Simulation summary

Ti3Cu4Si2 (P-62m), neutral Ti vacancy, 27-atom cell, from the pure elements by HSE06 (remark: doubtful: it includes the strain energy of another functional's geometry) → ΔE_f 3.11 eV
SnCsS₃ (P1̄, no. 2), (110)-oriented surface, d_slab = 14.4 Å by PBEsol → E_vac − E_VBM 5.26 eV
La₂SeF₂Cl₂ (R3̄m, no. 166), freestanding sheet, 2-layer by MS-PBEl → electron affinity χ 3.71 eV
In₂Ag₉Sr₃ (C2/m, no. 12), point defect Ba_Sr (18-fold site), 1-in-6 replacement by PBEsol → density of states within about 0.4 eV of the Fermi energy 0.432 states/eV per atom
VW2B2 (P4/mbm), Sn substituting for V, 1 in 6 by PBEsol → density of states within about 0.4 eV of the Fermi energy 0.436 states/eV per atom
Rh₃Nb (Pm3̄m, no. 221), (311)-oriented surface, d_slab = 7.0 Å by r2SCAN+rVV10 → calculated energy band gap 0.00 eV
ZnBeS₂ (I4̄2d, no. 122), (110)-oriented surface, d_slab = 7.2 Å by HSE06 → E_vac − E_VBM 7.02 eV
ordered Hf₀.₇₅Zr₀.₂₅S₀.₅Se₁.₅ (P3m1, no. 156), point defect N_S (site 1 of 2), 1-in-8 replacement by LDA (remark: doubtful: it includes the strain energy of another functional's geometry) → substitutional energy 0.81 eV